With B3LYP-D4/C-PCM, we obtain for the second transition state in the aqueous cleavage of the Si-N bond of SiF-NH at a corner of the cage Si4(NH)6, whose other corners bear H (a cluster model of silicon nitride) by HF (3 further explicit waters, etchant at 1 mol/L, associative path; at this point: Si-N breaks) a Si-N distance (bond to the leaving group) of 2.479 Å and a magnitude of the imaginary frequency of 138 cm-1.

With harmonic transition-state theory on rev-vdW-DF2, we obtain for the reaction SiH2Cl* → SiH2* + Cl* on Si-terminated NbSi2(10-12) (remark: this method missed its lab check on barriers) a log10 of the forward rate constant in s⁻¹ (200 °C) of 10.4, a log10 of the forward rate constant in s⁻¹ (300 °C) of 10.8, a log10 of the forward rate constant in s⁻¹ (400 °C) of 11.1 and a log10 of the backward rate constant in s⁻¹ (300 °C, per site at unit coverages) of 6.2.

With r²SCAN, we obtain for a Ge interstitial defect in theta-Al2O3 (minimum-energy geometry along the jump path) (remark: not checked against measurements) a lowest principal value of the elastic dipole (positive if it expands the crystal) (charge 0) of 11.9 eV, a middle principal value of the elastic dipole (positive if it expands the crystal) (charge 0) of 25.6 eV and a highest principal value of the elastic dipole (positive if it expands the crystal) (charge 0) of 48.2 eV.

With PBEsol + Boltzmann transport with a constant mean free path, we obtain for RhHg2 (P4/mmm) (r2SCAN structure) (remark: the same calculation in r2SCAN missed its lab check; a component's sign depends on the scattering that is assumed) an ordinary weak-field Hall coefficient at 295 K (negative if electron-like) (field along a) of -2.48 ×10⁻¹⁰ m³/C, an ordinary weak-field Hall coefficient at 295 K (negative if electron-like) (field along c) of 0.473 ×10⁻¹⁰ m³/C and an ordinary weak-field Hall coefficient at 295 K (negative if electron-like) (averaged over directions) of -1.49 ×10⁻¹⁰ m³/C.